Simulation summary

compound & symmetry & system & functional & result \\
\hline
monoclinic Ta7AsSe2 & P21/m, no. 11 & - & r2SCAN & volume per atom 19 A^3/atom \\
trigonal SnThI6 & P-31c, no. 163 & H_i & the study of a defect (r2SCAN+rVV10, against HSE06's band edges) & defect formation energy at mid-gap under the most favorable growth conditions 1.28 eV \\